{"compound": "Ga-Zn-O in the amorphous phase (Ga:Zn at. ratio 1:2)", "system": "Zn atom (bonded to 4 O at 1.90 to 2.09 Å), sample 2, generated by quenching, no defect introduced", "method": "r2SCAN with semicore states", "remark": "such values missed their lab check; a learned potential made the glass", "⁶⁷Zn C_Q [MHz]": 23.1}
{"compound": "Ca2MgPt2", "space_group": "No. 71", "method": "PBEsol", "remark": "not checked against measurements", "(ρ₀λ)_a, constant mean free path [×10⁻¹⁶ Ω m²]": 13.0, "ρ₀λ product along b (constant mean free path approximation) [×10⁻¹⁶ Ω m²]": 12.7, "c-axis ρ₀λ figure of merit in the constant-mean-free-path approximation [×10⁻¹⁶ Ω m²]": 19.8, "orientation-averaged ρ₀λ figure of merit in the constant-mean-free-path approximation [×10⁻¹⁶ Ω m²]": 14.5}